Simulation summary

Within r2SCAN meta-GGA, an O vacancy near the interface of amorphous Al2O3 on amorphous In3GaZn2O8 (6.7 Å into the amorphous In3GaZn2O8 from interface 2, total charge 0, reaction: the O vacancy + H2 → 2 H on its cations) (remark: one path at one site in one model; an end point may not be fully relaxed; more than one step, with one saddle converged; the path dips below its start; only H's modes are counted; not checked against measurements) is found to have a ZPE correction to the forward barrier (H) of -0.183 eV, a ZPE correction to the forward barrier (D) of -0.130 eV, a ZPE correction to the reverse activation energy (H) of -0.064 eV, a ΔE$_{ZPE}$,rev (D) of -0.045 eV, a ΔE$_{ZPE}$ (reaction, H) of -0.119 eV and a ZPE correction to the reaction energy (D) of -0.084 eV.

Within r2SCAN meta-GGA, an O vacancy near the interface of amorphous HfO2 on amorphous SiO2 (5.5 Å into the amorphous HfO2 from interface 1, total charge 0, reaction: the O vacancy + H2 → 2 H on its cations) (remark: one path at one site in one model; only H's modes are counted; not checked against measurements) is found to have a ZPE correction to the forward barrier (H) of -0.017 eV, a ZPE correction to the forward barrier (D) of -0.012 eV, a ZPE correction to the reverse activation energy (H) of -0.051 eV, a ΔE$_{ZPE}$,rev (D) of -0.036 eV, a ΔE$_{ZPE}$ (reaction, H) of 0.035 eV and a ZPE correction to the reaction energy (D) of 0.025 eV.

Within r2SCAN meta-GGA, a regular O atom near the interface of amorphous Al2O3 on amorphous InGaZnO4 (0.7 Å into the amorphous InGaZnO4 from interface 2, total charge +1, reaction: O-H → H on another O, sought towards the channel's middle) (remark: one path at one site in one model; the products have a lower arrangement; only H's modes are counted; not checked against measurements) is found to have a ZPE correction to the forward barrier (H) of -0.137 eV, a ZPE correction to the forward barrier (D) of -0.097 eV, a ZPE correction to the reverse activation energy (H) of -0.129 eV, a ΔE$_{ZPE}$,rev (D) of -0.091 eV, a ΔE$_{ZPE}$ (reaction, H) of -0.008 eV and a ZPE correction to the reaction energy (D) of -0.006 eV.

Within r2SCAN meta-GGA, a Si dangling bond with three O back bonds near the interface of SiO$_{2}$ on 4H-SiC{0001} polar faces (4.6 Å into the amorphous SiO2 from interface 1, the Si face, (0001), of 4H-SiC against SiO2, total charge 0, reaction: Si-H + HCl → Si-Cl + H2) (remark: one path at one site in one model; the products have a lower arrangement; only H's modes are counted; not checked against measurements) is found to have a ZPE correction to the forward barrier (H) of -0.075 eV, a ZPE correction to the forward barrier (D) of -0.053 eV, a ZPE correction to the reverse activation energy (H) of 0.030 eV, a ΔE$_{ZPE}$,rev (D) of 0.021 eV, a ΔE$_{ZPE}$ (reaction, H) of -0.105 eV and a ZPE correction to the reaction energy (D) of -0.074 eV.

missing O atom near the interface of amorphous HfO$_{2}$ with amorphous In$_{3}$GaZn$_{2}$O$_{8}$ (2.8 Å into the amorphous In3GaZn2O8 from interface 2, total charge 0, reaction: the O vacancy + H2 → 2 H on its cations) was studied in r2SCAN meta-GGA (remark: one path at one site in one model; only H's modes are counted; not checked against measurements), where its ZPE correction to the forward barrier (H) equals -0.126 eV, its ZPE correction to the forward barrier (D) equals -0.089 eV, its ZPE correction to the reverse activation energy (H) equals -0.054 eV, its ΔE$_{ZPE}$,rev (D) equals -0.038 eV, its ΔE$_{ZPE}$ (reaction, H) equals -0.071 eV and its ZPE correction to the reaction energy (D) equals -0.051 eV.

trivalent Si center back-bonded to two Si atoms and one O atom near the Si(001)/HfO$_{2}$ interface (0.4 Å into the Si from interface 1, the upper (001) face of Si against HfO2, total charge 0, reaction: Si-H → bare Si + H on a nearby anion) was studied in r2SCAN meta-GGA (remark: one path at one site in one model; the products have a lower arrangement; only H's modes are counted; the same calculation in HSE06 missed its lab check), where its ZPE correction to the forward barrier (H) equals -0.082 eV, its ZPE correction to the forward barrier (D) equals -0.058 eV, its ZPE correction to the reverse activation energy (H) equals -0.138 eV, its ΔE$_{ZPE}$,rev (D) equals -0.098 eV, its ΔE$_{ZPE}$ (reaction, H) equals 0.056 eV and its ZPE correction to the reaction energy (D) equals 0.040 eV.

Within r2SCAN meta-GGA, a Si DB with three O nearest neighbours near the Si(001)/SiO$_{2}$ interface (model #3) (3.6 Å into the amorphous SiO2 from interface 2, total charge 0, reaction: Si• + H2O → Si-OH + H) (remark: one path at one site in one model; the released atom ends up bonded, not free; only H's modes are counted; not checked against measurements) is found to have a ZPE correction to the forward barrier (H) of -0.189 eV, a ZPE correction to the forward barrier (D) of -0.134 eV, a ZPE correction to the reverse activation energy (H) of -0.103 eV, a ΔE$_{ZPE}$,rev (D) of -0.073 eV, a ΔE$_{ZPE}$ (reaction, H) of -0.086 eV and a ZPE correction to the reaction energy (D) of -0.061 eV.

an O vacancy in the interfacial region of orthorhombic Hf$_{0.5}$Zr$_{0.5}$O$_{2}$(100) on amorphous SiO$_{2}$ (1.8 Å into the amorphous SiO2 from interface 1, total charge +1, reaction: Si-H-Si → Si-Si + H on a nearby anion) was studied in r2SCAN meta-GGA (remark: one path at one site in one model; only H's modes are counted; not checked against measurements), where its ZPE correction to the forward barrier (H) equals -0.077 eV, its ZPE correction to the forward barrier (D) equals -0.054 eV, its ZPE correction to the reverse activation energy (H) equals -0.146 eV, its ΔE$_{ZPE}$,rev (D) equals -0.103 eV, its ΔE$_{ZPE}$ (reaction, H) equals 0.069 eV and its ZPE correction to the reaction energy (D) equals 0.049 eV.

Within r2SCAN meta-GGA, missing O atom near the interface of amorphous Al$_{2}$O$_{3}$ with amorphous InGaZn$_{4}$O$_{7}$ (0.1 Å into the amorphous Al2O3 from interface 1, total charge +1, reaction: H in the O vacancy → the vacancy + H on a nearby anion) (remark: one path at one site in one model; only H's modes are counted; not checked against measurements) is found to have a ZPE correction to the forward barrier (H) of -0.038 eV, a ZPE correction to the forward barrier (D) of -0.027 eV, a ZPE correction to the reverse activation energy (H) of -0.182 eV, a ΔE$_{ZPE}$,rev (D) of -0.128 eV, a ΔE$_{ZPE}$ (reaction, H) of 0.144 eV and a ZPE correction to the reaction energy (D) of 0.102 eV.

Within r2SCAN+rVV10, an O dangling bond (backed by three Hf) near the interface of amorphous HfO2 on monolayer MoS2 (1.8 Å into the amorphous HfO2 from interface 1, total charge 0, reaction: O-H + H′2 → O-H′ + HH′) (remark: one path at one site in one model; only H's modes are counted; not checked against measurements) is found to have a ZPE correction to the forward barrier (H) of 0.042 eV, a ZPE correction to the forward barrier (D) of 0.030 eV, a ZPE correction to the reverse activation energy (H) of 0.038 eV, a ΔE$_{ZPE}$,rev (D) of 0.027 eV, a ΔE$_{ZPE}$ (reaction, H) of 0.004 eV and a ZPE correction to the reaction energy (D) of 0.003 eV.

Within r2SCAN meta-GGA, a germanium dangling bond with three silicon neighbors near the interface between SiO$_{2}$ and relaxed Si$_{0.75}$Ge$_{0.25}$(001) (0.5 Å into the Si0.75Ge0.25 from interface 2, total charge 0, reaction: Ge• + H2 → Ge-H + H) (remark: one path at one site in one model; the released atom ends up bonded, not free; the reactants have a lower arrangement; only H's modes are counted, with one too many at the saddle; the same calculation in HSE06 missed its lab check) is found to have a ZPE correction to the forward barrier (H) of -0.084 eV, a ZPE correction to the forward barrier (D) of -0.059 eV, a ZPE correction to the reverse activation energy (H) of -0.100 eV, a ΔE$_{ZPE}$,rev (D) of -0.071 eV, a ΔE$_{ZPE}$ (reaction, H) of 0.016 eV and a ZPE correction to the reaction energy (D) of 0.012 eV.

Within r2SCAN meta-GGA, a threefold-coordinated As with a dangling bond, bonded to one As, one Ga and one In, near the interface of Al$_{2}$O$_{3}$ on the As-terminated In$_{0.5}$Ga$_{0.5}$As(001) surface (1.4 Å into the In0.5Ga0.5As from interface 2, the lower As-terminated (001) face of In0.5Ga0.5As against Al2O3, total charge +1, reaction: As-H → bare As + H in a nearby bond) (remark: one path at one site in one model; the bonds that change differ from those named; the reactants have a lower arrangement; only H's modes are counted; not checked against measurements) is found to have a ZPE correction to the forward barrier (H) of -0.078 eV, a ZPE correction to the forward barrier (D) of -0.056 eV, a ZPE correction to the reverse activation energy (H) of -0.080 eV, a ΔE$_{ZPE}$,rev (D) of -0.056 eV, a ΔE$_{ZPE}$ (reaction, H) of 0.001 eV and a ZPE correction to the reaction energy (D) of 0.001 eV.